First-principles data

aminated monoclinic HfO2(001), with 3.8 bridging NH2 and 3.8 bridging OH per nm², then modified (NH2 replaced by Br: 2.8 per nm²), recoil ejection of Br from the surface, PKA: Br with 2 Br–Hf bonds to the surface, depth from topmost atom: 0.15 Å, E_PKA = 5.984 eV, direction: outward normal, cell: 1.06 nm², temperature: 0 K, one trajectory by r2SCAN molecular dynamics → spin moment inside the atomic spheres of the bromine at 14.8 fs 0.00 μ_B, spin moment inside the atomic spheres of the bromine at 28.3 fs 0.00 μ_B, spin moment inside the atomic spheres of the bromine at 43.3 fs 0.00 μ_B, spin moment inside the atomic spheres of the bromine at 61.3 fs 0.00 μ_B, spin moment inside the atomic spheres of the bromine at 79.3 fs 0.00 μ_B, spin moment inside the atomic spheres of the bromine at 98.8 fs 0.00 μ_B